Computed values

Cu2ZnSnS4 (I-42m), substitutional Cr impurity at the Zn site, on 1 of 5 sublattice sites / MACE-MPA-0 (machine-learned potential) / energy of substitution 0.95 eV
TaRu3 (P63/mmc) / r2SCAN+D3(BJ)-ATM / volume 14.5 Å³ per atom
Cs2AgFeCl6 (Fm-3m) / DFT (PBEsol) (remark: not the ground state) / Poisson's ratio (Hill) 0.333 / polycrystalline longitudinal sound velocity 3.586 km/s / polycrystalline transverse sound velocity 1.796 km/s / Debye temperature ΘD from the average sound velocity 203.2 K
BaCu2Si(100) slab (Pmmn), film thickness 12.5 Å / hybrid DFT (HSE06) (remark: doubtful) / DOS within ~0.2 eV of EF 0.194 states/eV per atom